1. α-cristobalite SiO2(101) with 4.9 single silanols per nm², band of the Si-O stretch of OH bonded to Si (mixed with the bend of OH bonded to Si; motion of the slab's own bonds; 6 modes per cell) at the reacting site before the step O-H* + SiMe3(NMe2) → O-SiMe3* + HNMe2, 1.6 nm² cell: GGA-PBEsol mean length of the stretching bonds 1.641 Å